First-principles data

formula, space group, theory, magnetization M [μB/atom]
Bi2 K3 La1, I-42d, r2SCAN+rVV10, 0.00
Ca1 F6 Mn2, Immm, r2SCAN, 0.00
Li2 Mo3 Se4, P1, r2SCAN, 0.00
Lu4 Pt3 Sb4, P-43m, r2SCAN+rVV10, 0.00